First-principles data

A pair made of a W substitutional on Hf and a Si substitutional on Hf (W<sub>Hf</sub>–Si<sub>Hf</sub>) in monoclinic HfO<sub>2</sub> (net spin 2 μB at charge 0 and 1 μB at charge -1, in a metastable form at charge -1) was studied in HISS (remark: such barriers missed their lab check, and real ones can be far lower), where its classical activation energy for electron capture at charge 0, from the CC diagram equals 0.01 eV and its non-radiative electron-capture barrier by Marcus theory, starting from charge state 0 equals 0.01 eV.
Within r2SCAN+rVV10, initially bare α-Al<sub>2</sub>O<sub>3</sub>(1-102) with 6.6 × 10¹⁴ O atoms/cm² each replaced by 2 Cl (1.22 nm² cell) (remark: a rebuilt layer, which a real surface needn't reach) is found to have a mean Bader charge before the modification, lifted surface Al bonded to 4 Cl of the added atoms of 2.58 e, an average Bader charge after modification on lifted surface Al bonded to 4 added Cl of 2.50 e, a mean intact Al–O back-bond length prior to modification for a raised surface Al atom that binds 4 added Cl of 1.891 Å and a mean intact Al–O back-bond length after modification for a raised surface Al atom bound to 4 added Cl of 1.930 Å.
A Ga atom (bonded to 4 O at 1.84 to 1.90 Å) in amorphous Ga-Zn oxide (Ga:Zn = 1:2) (defect-free, quenched sample 6) was studied in LAK on r2SCAN geometries (remark: such values missed their lab check; a learned potential made the glass), where its nuclear quadrupole coupling constant C_Q of ⁷¹Ga equals 17.9 MHz.
Within r2SCAN on HSE06 geometries, a pair made of a Ti substitutional on Si and a C substitutional on Si (Ti<sub>Si</sub>–C<sub>Si</sub>) in β-N<sub>4</sub>Si<sub>3</sub> (space group P6<sub>3</sub>/m) (charge -3, spin 1/2, about C1 symmetry, nucleus: C with 3 N at 1.43 to 1.51 Å and 1 Si at 1.88 Å, part of the defect, 3.12 Å from the atom with the most spin) is found to have a Voronoi spin population of the atom of -0.002 electrons.
Within HSE06 on r2SCAN geometries, an O atom (bonded to 1 In and 2 Ga; 2.43 Å from the defect) at interstitial H (charge -1; as H on metal; nearest metals Ga at 1.7 Å, In at 1.9 Å, Ga at 2.8 Å, Ga at 3.0 Å and Ga at 3.0 Å) in amorphous indium gallium zinc oxide with an atomic ratio of In:Ga:Zn = 2:3:1 (remark: such values missed their lab check; a learned potential made the glass; usually not the lowest form at this charge) is found to have a NQCC C_Q for ¹⁷O of 6.65 MHz.
Within r2SCAN+rVV10, the reaction Zn-O + H2S → Zn-SH + H-O of one molecule with one Zn-O bond in amorphous InGaZnO4 (at one 2.06 Å bond picked as typical, with the attacked Zn bonded to 5 O, and the leaving O to 1 Ga, 1 Zn and 2 In at angles of 95°, 104° and 125° to the bond, before the molecule comes) (remark: a learned potential made the glass) is found to have a net atomic charge on the attacked Zn (Bader) of 1.34 e and a Bader charge of the leaving oxygen of -1.28 e.
Within ωB97M-V/SMD//B3LYP-D4 with 12 explicit outer waters, [Hf(C<sub>2</sub>H<sub>3</sub>O<sub>2</sub>)<sub>2</sub>(H<sub>2</sub>O)<sub>4</sub>]²⁺(aq) (dodecahedral, singlet, ligand bound by 4 carboxyl O; ligand, in any protonation state: acetate) is found to have a total IAO charge on the outer water molecules of 0.68 e.
Within PBEsol on r2SCAN+rVV10 geometries, a (0001) slab in vacuum with 7 cation layers cleaved from bulk wurtzite GaN (space group P6_3mc) (2×2 cell, with 3 × (OH⁻ added on the positive face and H⁺ added on the negative face), doped with 1 Sc for Ga per 35 Å² cell, dopants in the outermost cation layer at the polarization's positive face) (remark: not checked against measurements; sensitive to the arrangement of H) is found to have a ΔE<sub>vac</sub>(doped) − ΔE<sub>vac</sub>(undoped) with ΔE<sub>vac</sub> taken as positive minus negative polar face of 0.17 eV.
Within HSE06, a Fe substitutional on Si (Fe<sub>Si</sub>) in zinc blende Si<sub>0.5</sub>Ge<sub>0.5</sub> (an ordered alloy, charge -2, spin 2, about Td symmetry, nucleus: Si with 4 Ge at 2.38 to 2.40 Å, 3.94 Å from the atom with the most spin, mean of 12 alike) (remark: rough, as it's sensitive to the k-mesh; the isotropic part lacks core polarization) is found to have an isotropic part of the ²⁹Si hyperfine tensor of -5.24 MHz and a ²⁹Si anisotropic hyperfine parameter b (with A∥ = a + 2b) of -0.91 MHz.
interstitial P in amorphous W<sub>4</sub>N (relaxed from the largest voids, mean over sites) was studied in r²SCAN (remark: a learned potential made the glass), where its P Bader charge in the transition state for the lowest-barrier migration hop equals -0.98 e, its volume of the Bader basin of P at the easiest hop's saddle equals 15.0 Å^3, its local magnetic moment of P at the transition state of the lowest-barrier jump equals 0 μB and its first-neighbor distance of P at the saddle of the hop with the lowest activation energy equals 2.27 Å.
interstitial Rh in amorphous La<sub>2</sub>O<sub>3</sub> (charge -1, Fermi level at mid-gap, mean over cells' lowest sites) was studied in r²SCAN (remark: not checked against measurements; a learned potential made the glass; the glass settled further in some cells), where its E<sub>sol</sub> vs. bulk Rh equals 1.95 eV and its E<sub>sol</sub> vs. isolated Rh atom equals -3.46 eV.
Within LDA on r2SCAN+rVV10 geometries, ferroelectric orthorhombic (Pca2_1) Hf<sub>0.5</sub>Zr<sub>0.5</sub>O<sub>2</sub>(001) sandwiched between short-circuited Si-terminated CoSi<sub>2</sub>(001) electrodes (8 cation planes thick, ordered alloy, fluorite-type CoSi2 strained to fit the film, abrupt single-domain model, polarization counted from cubic fluorite, with 1/2 O removed and 1/2 F added for each outermost cation at its top interface, polarized away from the top interface) (remark: not checked against measurements; the electrode is strained by up to 5.1%; includes any change in the interface's reconstruction) is found to have an energy change from the stoichiometric interface (relative to O2 and F2 at 0 K, uncorrected) of 0.65 eV per O replaced.
HfSSe (S-Hf-Se from the top) on HfS<sub>2</sub> in the AbC CbA stacking (sites lettered from the bottom, anions in capitals, strained to a common lattice) was studied in HSE06-D3(BJ) on r2SCAN+rVV10 geometries (remark: not checked against measurements; sensitive to the layer spacing, which this method didn't relax), where its relative energy ΔE (reference: AbC AcB stacking) equals 103.95 meV per unit cell.
An In atom (bonded to 5 O; 3.43 Å from the defect) at an O vacancy (charge 0; the missing O was bonded to 1 In and 2 Ga; nearest metals Ga at 1.5 Å, In at 1.6 Å, Ga at 2.6 Å, Ga at 3.3 Å and In at 3.4 Å) in amorphous In-Ga oxide (In:Ga = 1:1) was studied in r²SCAN (remark: such values missed their lab check, which had only other elements; a learned potential made the glass; the sign means little, as η is near 1), where its C_Q(¹¹⁵In) equals -234 MHz and its asymmetry parameter of the nuclear quadrupole interaction equals 0.95.
Within HISS, a Mg substitutional on Ge (Mg<sub>Ge</sub>) in alpha-quartz GeO<sub>2</sub> (space group P3<sub>1</sub>21) (net spin 4 μB at charge +2 and 3 μB at charge +1, in a metastable form at charge +1) (remark: it has rearranged away from the named sites; the same atoms are lower as another defect; the spin is unsure; such values missed their lab check) is found to have a reorganisation energy λ for q = +2, starting at the q = +1 equilibrium geometry of 1.30 eV, a Huang–Rhys factor for lattice relaxation after the charge-state change +1 → +2, evaluated in charge state +2 of 40, an energy of the effective phonon mode at charge +2, 1D configuration coordinate for the +2/+1 transition of 28 meV, a reorganisation energy λ for q = +1, starting at the q = +2 equilibrium geometry of 1.42 eV, a Huang–Rhys factor for lattice relaxation after the charge-state change +2 → +1, evaluated in charge state +1 of 37 and an energy of the effective phonon mode at charge +1, 1D configuration coordinate for the +2/+1 transition of 33 meV.
A Zn atom (bonded to 4 O; 3.32 Å from the defect) (the lower in coupling of 2 such) at an O vacancy holding one H (charge -1; as H on metal; the missing O was bonded to 2 In and 1 Ga; nearest metals Ga at 1.6 Å, In at 1.7 Å, In at 2.4 Å, Zn at 3.3 Å and Zn at 3.7 Å) in amorphous indium gallium zinc oxide with an atomic ratio of In:Ga:Zn = 5:1:6 was studied in r²SCAN (remark: such values missed their lab check; a learned potential made the glass; it may ionize in a larger cell; metals trap two of the electrons, and in HSE06 such forms are almost never as stable as charge +1), where its ⁶⁷Zn quadrupole coupling C_Q (eQV_zz/h) equals 23.1 MHz and its asymmetry parameter of the nuclear quadrupole interaction equals 0.54.